| Compound | Space group | Case | Method | Remark | Result |
|---|---|---|---|---|---|
| BaSbO$_{2}$Cl | #63 | Sn substituting for Sb | r2SCAN with HSE06 band edges | - | emission bandwidth at 300 K for electron capture by a center of charge 0 0.61 eV |
| MgGe$_{2}$O$_{5}$ | #2 | Mg vacancy defect | r2SCAN with HSE06 band edges | - | emission bandwidth at 300 K for electron capture by a center of charge -1 0.70 eV |
| V$_{2}$O$_{3}$(SeO$_{3}$)$_{2}$ | #14 | Li at an interstitial site | r2SCAN+rVV10 with HSE06 band edges | further charges may be stable | FWHM at 300 K of the luminescence from hole capture by a centre of charge 0 0.55 eV |
| yttrium aluminum oxide Y$_{3}$AlO$_{6}$ | #36 | Y self-interstitial | r2SCAN with HSE06 band edges | - | FWHM at 300 K of the luminescence from hole capture by a centre of charge +2 0.60 eV |
| HfTiO4 | I41/a | Nb on Ti's site | r2SCAN with HSE06 band edges | - | FWHM at 300 K of the luminescence from hole capture by a centre of charge 0 0.60 eV |
| hafnium titanium oxide HfTi$_{3}$O$_{8}$ | #2 | Cr substituting for Hf | r2SCAN with HSE06 band edges | - | emission bandwidth at 300 K for electron capture by a center of charge 0 0.67 eV |
| zirconium fluoride ZrF$_{4}$ | #14 | Cu at an interstitial site | r2SCAN with HSE06 band edges | further charges may be stable | FWHM at 300 K of the luminescence from hole capture by a centre of charge +1 0.77 eV |
| NaPO3NH3 | P63 | Na vacancy | r2SCAN with HSE06 band edges | further charges may be stable | emission bandwidth at 300 K for electron capture by a center of charge 0 0.97 eV |
| MgF2 | Pbcn | S on F's site | r2SCAN with HSE06 band edges | further charges may be stable | FWHM at 300 K of the luminescence from hole capture by a centre of charge -1 0.85 eV |
| La$_{2}$Zr$_{2}$O$_{7}$ pyrochlore | - | Mg substituting for La | r2SCAN with HSE06 band edges | further charges may be stable | emission bandwidth at 300 K for electron capture by a center of charge 0 0.69 eV |
| CsNaTiO3 | Cmcm | Cs on Na's site | r2SCAN with HSE06 band edges | - | emission bandwidth at 300 K for electron capture by a center of charge +1 0.78 eV |
| C-type Sc$_{2}$O$_{3}$ | - | O vacancy defect | hybrid DFT (HSE06) | - | FWHM at 300 K of the luminescence from hole capture by a centre of charge +1 0.68 eV |